First-principles data

With r²SCAN+rVV10, we obtain for NH3 adsorbed on a full inhibitor layer of acetylacetone (enol) (bound by Hacac → C5H7O2* + ½ H2; 2.7 per nm²) on pristine W(110) (cell footprint 1.48 nm²) a shortest adsorbate–surface N–W distance (N of the adsorbate, W of the surface) of 2.24 Å, a shortest adsorbate–surface H–O distance (H of the adsorbate, O of the surface) of 2.01 Å and a net Bader charge of the adsorbed molecule of 0.07 e.